[RPBE ΔSCF on r2SCAN+rVV10 geometries] clean (0001) surface of ruthenium, surface Ru atom (bonded to 9 Ru, and to F of the adsorbate; level with the adsorbate-free surface's top heavy atom; one of 4 alike) beside intact adsorbed WF6, coverage = 0.99/nm2 (remark: its lab check passed, but had no case like this): core-level Ru 3d5/2 binding energy (from the Fermi level, calibrated to one measured line) = 279.78 eV, core-level Ru 3d5/2 binding-energy shift (relative to the substrate's own line) = -0.22 eV